Calculated properties

Task: estimate the PBEsol ΔSCF on r2SCAN+rVV10 geometries result for a Hf atom (in C9H16HfN2; bonded to 2 N and 5 C, and to O of the surface) of the adsorbed product of the step O-Hf(C5H5)(NMe2)2* + H → O-Hf(C5H5)(NMe2)(NMeCH2)* + H2 (earlier: HfCp(NMe2)3 binds at O-H and loses NMe2 as HNMe2) on silanol-terminated SiO2 (α-cristobalite, (101) face) with 4.9 single ≡Si–OH sites per nm² (θ = 0.61 nm⁻²) (remark: its lab check passed, but had no case like this; its calibration, in a metal, may not carry over; the product may have lower forms; less sure for a transition metal in a compound).
Answer: Hf 4f7/2 XPS binding energy referred to the vacuum level of the surface before adsorption and calibrated to a single measured peak 20.90 eV

Task: estimate the HSE06 ΔSCF on r2SCAN+rVV10 geometries result for a surface Hf atom (bonded to 6 O, and to O of the adsorbate; 2.3 Å below the adsorbate-free surface's top heavy atom; one of 2 alike) beside intact adsorbed butanal on amorphous HfO2 with 6.7 OH groups/nm² (θ = 0.84 nm⁻²) (remark: its lab check passed, but had no case like this; one small patch, and a learned potential made the glass; its calibration, in a metal, may not carry over; a bond of the surface opens; less sure for a transition metal in a compound).
Answer: Hf 4f7/2 XPS binding energy referred to the vacuum level of the surface before adsorption and calibrated to a single measured peak 21.01 eV